The (010) surface of Sn5Se4 [P21/c] (5.7 Å film) was studied in DFT (r2SCAN) (remark: doubtful), where its work function Φ equals 4.7 eV. Within vdW-DF2, a film, in (110) orientation, of InLaMgSr (approx. thickness 14 Å, Pb instead of the outermost In) is found to have a work function Φ of 3.6 eV.